Simulation summary

- Si–C bond breaking by OH⁻ ions in aqueous solution for Si(OH)3–C6H5, a cluster model of an unexposed or plasma-treated low-k dielectric film, 3 additional explicit water molecules, 1 M etchant, associative mechanism: ωB97M-V/SMD//B3LYP-D4 (remark: this method missed its lab check; B3LYP-D4 and ωB97M-V disagree, so the saddle may be misplaced) Gibbs energy of activation at 25 °C taken as the largest increase from the reactants or any preceding minimum 115.6 kJ mol⁻¹, log10 of the per-bond transition state theory rate in s⁻¹ at 25 °C in 1 M etchant -7.5, log_10 of the second-order transition-state theory rate constant per bond in M⁻¹ s⁻¹ (25 °C, dilute limit) -5.1
- the aqueous cleavage of the Si-O bond of Si(OH)3-OC(O)CH3 (a cluster model of deposited SiO2) by HF with H3O⁺, 3 further explicit waters, etchant at 1 mol/L, its parts already together, associative path: ωB97M-V/C-PCM//B3LYP-D4 (remark: this method missed its lab check) Gibbs energy of activation at 25 °C taken as the largest increase from the reactants or any preceding minimum 51.9 kJ mol⁻¹, log10 of the reaction rate per bond in 1/s from the Eyring equation at 25 °C with the preassociated etchant complex at 1 M 3.7
- the aqueous oxidation of the Si-Si bond of SiH2F-SiH3 (a cluster model of silicon) by H2O2 with NH3, 3 further explicit waters, etchant at 1 mol/L, its parts already together, multistep oxidation: LC-ωPBE-D3(BJ)/SMD//B3LYP-D4 (remark: this method missed its lab check) Gibbs energy of activation at 25 °C taken as the largest increase from the reactants or any preceding minimum 51.7 kJ mol⁻¹, log10 of the reaction rate per bond in 1/s from the Eyring equation at 25 °C with the preassociated etchant complex at 1 M 3.7
- aqueous cleavage of the Ge-O bond of Ge(GeH3)3-OH (a cluster model of germanium) by HF2⁻, 3 additional explicit water molecules, 1 M etchant, associative mechanism: ωB97M-V/SMD//B3LYP-D4 (remark: this method missed its lab check) Gibbs energy of activation at 25 °C taken as the largest increase from the reactants or any preceding minimum 41.0 kJ mol⁻¹, log10 of the per-bond transition state theory rate in s⁻¹ at 25 °C in 1 M etchant 5.6, log_10 of the second-order transition-state theory rate constant per bond in M⁻¹ s⁻¹ (25 °C, dilute limit) 5.6
- aqueous-phase scission of the aluminum–antimony bond in AlCl2(H2O)-SbH2 (a molecular model for AlSb) by HCl, with 3 extra waters treated explicitly, 1 mol L⁻¹ preassembled etchant, direct pathway involving no adduct: LC-ωPBE-D3(BJ)/SMD//B3LYP-D4 (remark: this method missed its lab check; the metal has fewer neighbors than in many solids, so may react far more easily than its film; the metal may hold too few waters; ωB97M-V's barriers on metals are below measured ones) Gibbs energy of activation at 25 °C taken as the largest increase from the reactants or any preceding minimum 56.7 kJ mol⁻¹, log10 of the reaction rate per bond in 1/s from the Eyring equation at 25 °C with the preassociated etchant complex at 1 M 2.9
- aqueous cleavage of the Ge-Si bond of Ge(OH)-Si at a corner of a ten-atom cage cut from silicon and capped with H, as on a (111) face, with Si elsewhere (a cluster model of SiGe) by HF2⁻, extra explicit H2O: 3, etchant: 1 mol/L, pathway: direct, no adduct: r2SCAN-D4/SMD//B3LYP-D4 (remark: this method missed its lab check; a lower path may exist; ωB97M-V's barriers for Ge and SiGe are far above those from measured etch rates) Gibbs energy of activation at 25 °C taken as the largest increase from the reactants or any preceding minimum 134.5 kJ mol⁻¹, log10 of the per-bond transition state theory rate in s⁻¹ at 25 °C in 1 M etchant -10.8
- aqueous-phase silicon–nitrogen bond hydrolysis assisted by HF in silicon nitride modeled as the Si(NHSiH3)3-NH2 cluster, 3 added explicit waters, c(etchant) = 1 mol/L, associative path instead of the lowest path located: r2SCAN-D4/SMD//B3LYP-D4 (remark: this method missed its lab check; ωB97M-V's Si-N barriers are far below those from measured etch rates) Gibbs energy of activation at 25 °C taken as the largest increase from the reactants or any preceding minimum 50.1 kJ mol⁻¹
- the aqueous cleavage of the Si-N bond of SiF3-NHSiF3 (a cluster model of silicon nitride) by HF2⁻, 3 further explicit waters, etchant at 1 mol/L, associative path: PBE0-D3(BJ)/SMD//B3LYP-D4 (remark: this method missed its lab check; ωB97M-V's Si-N barriers are far below those from measured etch rates) Gibbs energy of activation at 25 °C taken as the largest increase from the reactants or any preceding minimum 42.9 kJ mol⁻¹, log10 of the per-bond transition state theory rate in s⁻¹ at 25 °C in 1 M etchant 5.3